Calculated properties

crystal	space group	case	method	remark	result
ordered In₀.₅Ga₀.₅Se	R3m, #160	free-standing 2D crystal, 1 layer	DFT (LDA)	-	cleaving energy 0.17 J/m²
TiGaAl	I41md	neutral Ti vacancy (next to 6 Al, 4 Ga and 2 Ti), 24-atom cell, from the pure elements	DFT (LDA)	doubtful: it includes the strain energy of another functional's geometry	defect formation energy 2.08 eV
L12 CuAu₃	-	-	SCAN	-	DOS near E_F (about ±0.4 eV) 0.287 states/eV per atom
ordered K₀.₅Na₀.₅GaTe₂	I422, #97	-	PET-OMAD-S+D3(BJ) (machine-learned potential)	-	elastic stiffness coefficient c44 20.72 GPa; maximum zone-centre vibrational frequency of the computational cell 222.5 cm-1; ν_H 0.204; longitudinal sound velocity v_l (polycrystalline) 3.149 km/s; shear sound speed (polycrystalline) 1.920 km/s; elastic Debye temperature θ_D 210.9 K
ordered Hf₀.₅Ti₀.₅S₀.₅Se₁.₅	P3m1, #156	neutral S monovacancy, 24-atom cell, from the pure elements	PET-MAD-S 1.6 (machine-learned potential)	doubtful: it includes the strain energy of another functional's geometry	defect formation energy 2.86 eV
Ge7Si5	R3	neutral Si vacancy (site 5 of 5), 24-atom cell, Ge-rich	PET-OMAD-S (machine-learned potential)	-	defect formation energy 2.52 eV
thallium strontium lead iodide Tl₂SrPbI₆	C2/m, #12	-	AM05	doubtful	directionally averaged hole effective mass (harmonic mean) 0.749 m_e
potassium platinum carbide K₂PtC₂	P-3m1, #164	(11-20) slab, 10.2 Å film	DFT-PBEsol	-	CBM depth below vacuum 1.78 eV
AlGa₂PAs₂	C2, #5	-	DFT-r2SCAN	doubtful: it includes the strain energy of another functional's geometry	ΔH_f -0.53 eV atom⁻¹
ordered Hf₀.₇₅Ti₀.₂₅	Imm2, #44	-	DFT-PBE	-	ΔH_f 0.03 eV atom⁻¹
ScInN2	P3m1	neutral In vacancy (site 2 of 3), 36-atom cell	DFT-r2SCAN	doubtful: the moment doesn't fit the electron count, so bands are partly filled on this k-mesh	net spin magnetisation per cell 1.224 μB; largest local magnetic moment (spin contribution) 0.111 μB
ordered Zr₀.₅Ti₀.₅SnSe₄	P2/m, #10	free-standing 2D crystal, 1 layer	PBE+D3(BJ)	-	mean nearest-neighbour distance 2.646 Å; vertical distance between the top and bottom atoms 3.329 Å; cell length a 3.676 Å; lattice parameter b 13.23 Å